## RbF, sheet
PBEsol results
electron affinity χ: 0.76 eV

## SiGe2N4 (I-42d)
WC results
average volume per atom: 10.9 Å^3/atom

## trigonal TaSi5C4Ge2 (P3m1, #156)
SevenNet-0 (machine-learned potential) results
E_f: 0.10 eV/atom

## monoclinic PtSnHf2S8 (P2/m, #10), uniaxial [100] strain of -2.4%, laterally clamped
PBE+D3(BJ) results
calculated E_g^dir: 0.688 eV

## tetragonal Al3PAs2 (I-4m2, #119)
LDA results
total (electronic + ionic) dielectric constant: 11.1

## trigonal ordered Ga0.5Al0.5N (P3m1, #156), (0001)-plane biaxial strain: +1%
PBEsol results
unit cell dimension a: 3.180 angstrom
c-axis lattice parameter: 5.074 angstrom
crystallographic density D_x: 4.662 g/cm^3
average nearest-neighbor distance: 1.917 angstrom
shortest center-to-vertex distance in the Ga coordination polyhedron: 1.946 angstrom
largest Ga–ligand distance in the first coordination shell: 1.965 angstrom

## B2 GaRu
PBEsol results
remark: without LO-TO splitting
highest phonon wavenumber at q = 0 (without LO–TO splitting): 223 cm^-1

## Ga3InP4 (P3m1)
r2SCAN results
E_f: -0.45 eV/atom